Computed values

With r²SCAN ΔSCF on r²SCAN+rVV10 geometries, we obtain for a Si atom (in SiH3; bonded to 3 H, and to Si of the surface) of reacted SiH3(NEt2) (split into SiH3 (on Si) and C4H10N (on Si)) on bare Si(100) in the p(2×2) buckled-dimer reconstruction (surface coverage 0.85 nm⁻²) (remark: not checked against measurements; other products may be lower) a core-level Si 2p3/2 binding-energy shift (relative to Si bonded to 3 H and N in gaseous SiH3(NEt2)) of -1.58 eV, an initial-state part of the Si 2p3/2 shift (relative to Si bonded to 3 H and N in gaseous SiH3(NEt2)) of 0.60 eV and a final-state (screening) part of the Si 2p3/2 shift (relative to Si bonded to 3 H and N in gaseous SiH3(NEt2)) of -2.18 eV.

With HSE06, we obtain for Sr replacing Al in zincblende AlAs (No. 216) (remark: not checked against measurements) a most positive thermodynamically stable charge state of 1 e and a lowest stable charge state of -1 e.

With LAK on r²SCAN geometries, we obtain for an O atom (bonded to 4 Zn; 3.77 Å from the defect) at an O vacancy (charge +2; the missing O was bonded to 1 In and 3 Zn; nearest metals Zn at 2.0 Å, Zn at 2.2 Å, In at 2.4 Å, Zn at 2.7 Å and Zn at 3.3 Å) in amorphous ternary oxide containing indium and zinc in a mole ratio of 1 to 2 (remark: such values missed their lab check; a learned potential made the glass; includes a lasting rearrangement of the glass) a ¹⁷O quadrupole coupling constant (C_Q) of 2.44 MHz.

Calculations on Mg replacing Si complexed with Cl replacing C in 4H-SiC (4H polytype, charge -1, C1 symmetry, local vibrational mode: the only one, mostly of atoms other than the defect's Mg) with PBEsol at r²SCAN's lattice (remark: may lie within the host's longitudinal optical band) yield a harmonic wavenumber ν̃ of 950 cm⁻¹.

Calculations on an O atom (neighbours Ga at 1.88 Å (which has 4 O), Zn at 1.96 Å (4 O), In at 2.09 Å (4 O)) in amorphous oxide with a metal composition of In:Ga:Zn = 2:1:1 (sample 5, generated by quenching, no defect introduced) with HSE06 ΔSCF on r²SCAN geometries (remark: not checked against measurements; a learned potential made the glass) yield a ΔEB(O 1s) with respect to the pristine-film O average of 0.33 eV.

With HSE06 ΔSCF on r²SCAN geometries, we obtain for an O atom (of a hydroxyl; neighbours Ga at 1.91 Å (which has 5 O), In at 2.23 Å (6 O), Zn at 2.24 Å (6 O); H at 0.994 Å; 0.99 Å from the defect) at interstitial H (charge +1; as a hydroxyl; nearest metals Ga at 2.3 Å, Zn at 2.5 Å, In at 2.6 Å, In at 2.9 Å and Ga at 2.9 Å) in amorphous oxide with a metal composition of In:Ga:Zn = 1:3:6 (remark: a learned potential made the glass; without the cell's charged background, about 0.2 eV higher per unit of positive charge) a ΔEB(O 1s) with respect to the pristine-film O average of 1.11 eV.

With HSE06 on r²SCAN geometries, we obtain for hexagonal GaN (P63mc) in which Te substitutes for 2.08% of the N (dopant concentration 9.2×10²⁰ cm⁻³) (without spin-orbit coupling, periodic arrangement of neutral dopant atoms, undoped bulk r2SCAN cell dimensions) (remark: this method missed its lab check) a calculated ΔEg on doping (host-like band edges) of -0.240 eV.

With r²SCAN on r²SCAN+rVV10 geometries, we obtain for 2H-MoSe2:Ta (P63/mmc, [Ta] = 6.7×10²⁰ cm⁻³, 4.17% of Mo sites) (layered bulk crystal, periodic neutral dopants, pristine r2SCAN+rVV10 cell, no SOC) (remark: not checked against measurements) a hole Fermi energy Ev − EF of the undoped host at equal hole density in the rigid-band approximation of 0.287 eV and a rigid-band density of states at the Fermi level of the undoped host at the same hole concentration of 3.8e+21 per eV per cm³.

Calculations on tetragonal (P42/nmc) ZrO2 with La on 6.25% of the cation sites, Y on 6.25% of the cation sites and compensating vacancies on 3.12% of the O sites (stress-free, one quasi-random Zr28La2Y2O62 cell) with PBEsol (remark: not checked against measurements) yield a shortest lattice parameter of the pseudocubic cell of 5.128 angstrom, an intermediate edge length of the pseudocubic cell of 5.128 angstrom and a longest pseudocubic lattice parameter of 5.167 angstrom.

Calculations on a Zn atom (neighbours O at 1.91, 1.97, 2.07 and 2.08 Å; nearest metal Zn at 2.89 Å; 2.45 Å from the defect) at interstitial H (charge +1; as a hydroxyl; nearest metals Zn at 2.5 Å, Zn at 2.6 Å, Zn at 2.6 Å, Zn at 2.7 Å and Zn at 2.7 Å) in amorphous ternary oxide containing indium and zinc in a mole ratio of 1 to 1 with LAK ΔSCF on r²SCAN geometries (remark: not checked against measurements; a learned potential made the glass; the structure isn't a minimum in HSE06; includes a lasting rearrangement of the glass; without the cell's charged background, about 0.2 eV higher per unit of positive charge) yield a ΔEB(Zn 2p) with respect to the pristine-film Zn average of 0.22 eV.

With RPBE//rev-vdW-DF2, we obtain for the loss of one H atom from adsorbed CCCHCHCHO to the Cu(111) surface, leaving CCCHCCHO* and H* (remark: not checked against measurements) a reaction energy relative to isolated adsorbed species, without coadsorbate interactions of 0.70 eV.

With ωB97M-V//ωB97X-D3(BJ), we obtain for the gas-phase dissociation WCl5(SMe2)⁺ → WCl4(SMe2)⁺ + Cl (remark: not checked against measurements; far from the other functionals) a D(0 K) of 1.96 eV.